When the reaction MoF6 → MoF5* + F* on Ge(100)-(2×1):H with one H per dimer atom (1.28 nm² cell, gas at 10 Pa) is calculated with transition-state theory on rev-vdW-DF2//r²SCAN+rVV10 (remark: this method missed its lab check on sticking probabilities; a structure isn't fully relaxed; an electron probably moves on adsorption; its electronic state is in doubt; the product can fall back, so it assumes a further step that takes 1 s; with estimated vibrations), the log10 of the net rate per site in s⁻¹, ignoring competing reactions (150 °C) is -26.2, the log10 of the net rate per site in s⁻¹, ignoring competing reactions (250 °C) is -23.6, the log10 of the net rate per site in s⁻¹, ignoring competing reactions (350 °C) is -21.8 and the log10 of the net rate per site in s⁻¹, ignoring competing reactions (450 °C) is -20.4.

We ran optB88-vdW//r²SCAN+rVV10 on bis(ethylcyclopentadienyl)ruthenium adsorbed on a full inhibitor layer of (dimethylamino)trimethylsilane (bound by SiMe3(NMe2) + H* → SiC3H9* + C2H7N; 3.3 per nm²) on Si₀.₅Ge₀.₅(100) with Si–Ge dimers each carrying OH on the Si and H on the Ge, the OH alternating sides along the row (1.22 nm² cell) (remark: not checked against measurements; one random arrangement of the alloy) and found that its molecular adsorption energy (negative if bound) is -0.75 eV.

When the reaction Cl* + Hf(NEtMe)4 → NEtMe* + HfCl(NEtMe)3 (Hf(NEtMe)4 = tetrakis(ethylmethylamido)hafnium) on alpha-cristobalite SiO₂(101) with a surface Cl concentration of 4.9 atoms nm⁻² (1.63 nm² cell, gas at 10 Pa) is calculated with transition-state theory on rev-vdW-DF2//r²SCAN+rVV10 (remark: this method missed its lab check on sticking probabilities; a lower path may exist), the Arrhenius activation energy of the reaction from the adsorbed state (250 °C) is 1.01 eV, the log10 of the rate constant of the reaction from the adsorbed state in s⁻¹ (250 °C) is 1.2, the log10 of the reverse rate constant in s⁻¹ (250 °C) is 8.8 and the log10 of the reaction probability per collision (250 °C) is -13.0.

We ran rev-vdW-DF2//r²SCAN+rVV10 on the reaction Ru(tmm)(CO)3 → Ru(tmm)(CO)2* + CO* (Ru(tmm)(CO)3 = tricarbonyl(trimethylenemethane)ruthenium) at a full inhibitor layer of butyltrihydroxysilane (bound by Si(nBu)(OH)3 → SiC4H11O3* + ½ H2; 5.1 per nm²), less one molecule per cell, on bare Ru(0001) (1.57 nm² cell) (remark: not checked against measurements; the reference layer relaxed to a lower form) and found that its reaction energy (from the separated reactants to the adsorbed products) is 0.73 eV.